Formula	System	Functional	Remark	Result
La/W co-substituted Pca2₁ HfO₂ (La on 6.25% of cation sites, W on 3.12% of cation sites)	zero stress, single Hf₂₉La₂WO₆₄ SQS, homogeneous polarization switching via Pbcm, O ions crossing the cation planes	PBEsol	not checked against measurements	polarization switching barrier 153.5 meV per formula unit; total energy change on polarization reversal with the dopant configuration frozen 2.5 meV per formula unit; half of the polarisation reversal 2P_s along the c-axis 68.3 μC/cm²
gaseous SiCl2(thf)	name: dichloro(tetrahydrofuran)silicon	PBE0-D3(BJ)//ωB97X-D3(BJ)	not checked against measurements	ionization energy without geometry relaxation 8.21 eV; adiabatic ionisation potential (AIP) 7.26 eV; adiabatic electron affinity (anion is a weakly bound complex of fragments) 0.83 eV; E(neutral) − E(anion) at the optimised anion geometry (weakly bound fragments) 1.79 eV
formation of cyclo[C(CH₂CH₃)(SiH)CHCHCHCH]* and H* from cyclo[C(CH₂CH₃)(SiH₂)CHCHCHCH]* on the NiSi(111) facet with Ni/Si termination	-	harmonic transition-state theory on optB88-vdW//rev-vdW-DF2	the same calculation in rev-vdW-DF2 missed its lab check on barriers; the surface itself rearranges; a lower path, on which other bonds change too, may exist; the barrier may be too low, as DFT didn't follow the whole path	log10(kf/s⁻¹) at 200 °C 9.3; log10(kf/s⁻¹) at 300 °C 10.0; log10(kf/s⁻¹) at 400 °C 10.4; log10 kb (s⁻¹ per site, unit coverages) at 300 °C 3.1
bare (110) face of molybdenum	hexafluoroacetylacetone (enol) adsorbed, 1.12 nm² periodic slab, gas held at 10 Pa	transition-state theory on rev-vdW-DF2//r2SCAN+rVV10	this method missed its lab check on desorption	lg θeq for molecular adsorption at 250 °C, with no reactions considered 0.0
bare (001) face of TiSi₂ in the C54 structure (Strukturbericht notation)	reaction RuCp2 → C10H9Ru* + H* (by C-H scission, with further changes of bonds; RuCp2 = bis(cyclopentadienyl)ruthenium), lateral cell area: 1.57 nm²	r2SCAN+rVV10	this method missed its lab check on barriers; a higher saddle may lie on the way; other bonds change too; the slab has a lower form	apparent barrier (transition state vs. separated reactants) -1.92 eV
gaseous SnH3(tBu)	name: (tert-butyl)trihydridotin	ωB97X-D3(BJ)	-	net Hirshfeld charge on the Sn atom 0.35 e; Hirshfeld charge q per single-atom H ligand on the central Sn -0.10 e; t-butyl Hirshfeld charge -0.06 e
bare Rh(111)	C atom (in C2H5Zn; bonded to 2 H, C and Zn) of reacted ZnEt2 (split into C2H5Zn (on Rh) and C2H5 (on Rh)), coverage 1.01 per nm²	r2SCAN ΔSCF on r2SCAN+rVV10 geometries	not checked against measurements; other products may be lower	initial-state part of the C 1s shift (relative to C bonded to 2 H, C and Zn in gaseous ZnEt2, after adding the adsorbate-free surface's work function) 0.86 eV
AlN(10-10), with one F on each top Al and one H on each top N, after adsorbing 2.2 HF per nm²	lateral cell area of 0.93 nm²	r2SCAN+rVV10	a rebuilt layer, which a real surface needn't reach	broken back-bond count per simulation cell 5